Computed values

When a N_S center in sphalerite (ZnS) (M_tot = 1 μ_B at q = 0, M_tot = 0 μ_B at q = -1) is calculated with HISS + one-dimensional multiphonon theory with HSE06 coupling (remark: one vibration describes it poorly; from an extrapolated curve; near or past the s-wave limit, so it only shows fast capture; such values missed their lab check badly, and real capture can be far faster), the hole capture cross-section σp at 300 K via direct multiphonon emission, defect charge q = -1 before capture is 1.3e-12 cm².
When a Sb_Y center in bixbyite Y₂O₃ (Y sublattice position coordinated by 6 O atoms, mean separation 2.28 Å, total spin magnetization 1 μB (charge state +1), 0 μB (charge state 0)) is calculated with r²SCAN + one-dimensional multiphonon theory with HSE06 coupling (remark: one charge is never the lowest (negative U); the host also self-traps holes; depends on where the coupling is taken; such values missed their lab check badly, and real capture can be far faster), the hole capture cross-section σp at 300 K via direct multiphonon emission, defect charge q = 0 before capture is 3e-16 cm².
When S on O's site next to interstitial H in monoclinic HfO2 (P21/c) (on the O site with 3 Hf neighbours at a mean 2.08 Å, net spin 0 μB at charge +1 and 1 μB at charge 0) is calculated with DD-r²SCAN + one-dimensional multiphonon theory with HSE06 coupling (remark: one charge is never the lowest (negative U); from an extrapolated curve; near or past the s-wave limit, so it only shows fast capture; such values missed their lab check badly, and real capture can be far faster), the electron capture cross section by direct multiphonon emission at 300 K for the defect in charge state +1 is 1.2e-12 cm².
We ran DD-r²SCAN + one-dimensional multiphonon theory with HSE06 coupling on a Hg_Sn center in rutile SnO₂ (P4₂/mnm) (M_tot = 1 μ_B at q = +1, M_tot = 2 μ_B at q = 0) (remark: other routes probably dominate; such values missed their lab check badly, and real capture can be far faster) and found that its electron capture cross section by direct multiphonon emission at 300 K for the defect in charge state +1 is 2.8e-22 cm².
When a Rh_Hf center in ordered Hf₀.₅Zr₀.₅O₂ (Pc) (M_tot = 0 μ_B at q = -1, M_tot = 1 μ_B at q = -2) is calculated with r²SCAN + one-dimensional multiphonon theory with HSE06 coupling (remark: the host also self-traps holes; other routes probably dominate; such values missed their lab check badly, and real capture can be far faster), the hole capture cross-section σp at 300 K via direct multiphonon emission, defect charge q = -2 before capture is 8.4e-20 cm².
When Cr on Ti's site in tetragonal SrTiO3 (I4/mcm) (net spin 2 μB at charge 0 and 3 μB at charge -1) is calculated with HISS + one-dimensional multiphonon theory with HSE06 coupling (remark: the carrier changes its orbital on the way; depends on the cell's size; may include a distortion of the host itself; such values missed their lab check badly, and real capture can be far faster), the electron capture cross section by direct multiphonon emission at 300 K for the defect in charge state 0 is 8.7e-19 cm².
We ran r²SCAN + one-dimensional multiphonon theory with HSE06 coupling on Zn on Ti's site in anatase TiO2 (I41/amd) (net spin 2 μB at charge +2 and 1 μB at charge +1) (remark: the same atoms are lower as another defect; one charge would lose its carrier to a band; the host also self-traps holes; from an extrapolated curve; such values missed their lab check badly, and real capture can be far faster) and found that its hole capture cross-section σp at 300 K via direct multiphonon emission, defect charge q = +1 before capture is 1.1e-17 cm².
When an In_Al center in alpha-Al₂O₃ (M_tot = 0 μ_B at q = 0, M_tot = 1 μ_B at q = -1) is calculated with DD-r²SCAN + one-dimensional multiphonon theory with HSE06 coupling (remark: one charge is never the lowest (negative U); from an extrapolated curve; near or past the s-wave limit, so it only shows fast capture; such values missed their lab check badly, and real capture can be far faster), the electron capture cross section by direct multiphonon emission at 300 K for the defect in charge state 0 is 2.7e-13 cm².
When a Taᵢ center in GaN (overall spin moment 1 μB when the defect charge is +4, 0 μB when it is +3, metastable arrangement when it is +3) is calculated with DD-r²SCAN + one-dimensional multiphonon theory with HSE06 coupling (remark: the same atoms are lower as another defect; an unsure charge correction; the repulsion is overstated; such values missed their lab check badly, and real capture can be far faster), the hole capture cross-section σp at 300 K via direct multiphonon emission, defect charge q = +3 before capture is 1.8e-20 cm².
When F on O's site in Si2N2O (Cmc21) (net spin 1 μB at charge 0 and 0 μB at charge -1, in a metastable form at charge 0) is calculated with HSE06 + one-dimensional multiphonon theory (remark: one charge is never the lowest (negative U); it has rearranged away from the named sites; one vibration describes it poorly; near or past the s-wave limit, so it only shows fast capture; depends on where the coupling is taken; such values missed their lab check badly, and real capture can be far faster), the electron capture cross section by direct multiphonon emission at 300 K for the defect in charge state 0 is 6.7e-14 cm², the electron capture cross section by direct multiphonon emission at 150 K for the defect in charge state 0 is 7.9e-14 cm², the electron capture cross section by direct multiphonon emission at 450 K for the defect in charge state 0 is 6.3e-14 cm², the electron capture coefficient Cn at 300 K by direct multiphonon capture, initial charge state 0 is 1.2e-06 cm³/s and the thermal activation energy of σn near 300 K, electron capture at q = 0 is 0.00 eV.
We ran HISS + one-dimensional multiphonon theory with HSE06 coupling on the C_Si-Nᵢ complex in Si (M_tot = 1 μ_B at q = 0, M_tot = 0 μ_B at q = -1) (remark: such values missed their lab check badly, and real capture can be far faster) and found that its electron capture cross section by direct multiphonon emission at 300 K for the defect in charge state 0 is 1.7e-14 cm².
When a Fe_Ga center in GaAs (M_tot = 5 μ_B at q = 0, M_tot = 4 μ_B at q = -1) is calculated with HSE06 + one-dimensional multiphonon theory (remark: other routes probably dominate; such values missed their lab check badly, and real capture can be far faster), the hole capture cross-section σp at 300 K via direct multiphonon emission, defect charge q = -1 before capture is 1.8e-17 cm², the hole capture cross-section σp at 150 K via direct multiphonon emission, defect charge q = -1 before capture is 4.3e-18 cm², the hole capture cross-section σp at 450 K via direct multiphonon emission, defect charge q = -1 before capture is 4.6e-17 cm², the hole capture coefficient Cp at 300 K by direct multiphonon capture, initial charge state -1 is 2.7e-10 cm³/s and the activation energy of the hole capture cross section near 300 K for charge state -1 is 0.06 eV.